{"formula": "Sc4Ir2Pd", "sg": "R-3m, rhombohedral", "case": "193Ir nuclear gamma resonance (NGR) spectrum", "xc": "r2SCAN meta-GGA", "quadrupole splitting (Ir) [mm/s]": -0.05}
{"formula": "Ba2Cu2SbO6", "sg": "C2/m", "xc": "r2SCAN meta-GGA", "Curie temperature [K]": 38, "spin wave stiffness [meV Å²]": 140, "exchange stiffness [pJ/m]": 0.35}
{"formula": "ZnMnTeSe", "sg": "R3m", "xc": "r²SCAN+rVV10", "rms displacement at 298 K (Zn, c) [Å]": 0.137, "rms displacement at 298 K (Zn, perpendicular to c) [Å]": 0.128, "rms displacement at 298 K (Mn, c) [Å]": 0.131, "rms displacement at 298 K (Mn, perpendicular to c) [Å]": 0.129, "rms displacement at 298 K (Te, c) [Å]": 0.118, "rms displacement at 298 K (Te, perpendicular to c) [Å]": 0.115}
{"formula": "ZrNi2Ir", "sg": "Pmmn, orthorhombic", "case": "193Ir nuclear gamma resonance (NGR) spectrum", "xc": "r2SCAN meta-GGA", "quadrupole splitting (Ir) [mm/s]": -2.62, "field gradient Vzz (Ir) [×10²¹ V/m²]": -16.0, "field gradient's asymmetry (Ir)": 0.61}
{"formula": "AlCrSe3", "sg": "Pnma, orthorhombic", "xc": "r2SCAN meta-GGA", "Curie temperature [K]": 45, "spin wave stiffness [meV Å²]": 20, "exchange stiffness [pJ/m]": 0.20}
{"formula": "BaTi2O5", "sg": "C2", "case": "neutral Ti vacancy, site 4c at 0.17 0.51 0.2, Ti-rich", "xc": "r2SCAN meta-GGA", "unrelaxed formation energy [eV]": 16.41, "change of net moment [μB]": 2}
{"formula": "Al0.7La0.3O1.5 glass", "xc": "r²SCAN+U with HSE06's shift", "remark": "a learned potential made the glass", "computed Tauc gap [eV]": 5.625, "refractive index at 633 nm": 1.808}
{"formula": "CuMg30SnO32", "sg": "P4/mmm", "xc": "r2SCAN meta-GGA", "net moment [μB/atom]": 0.0}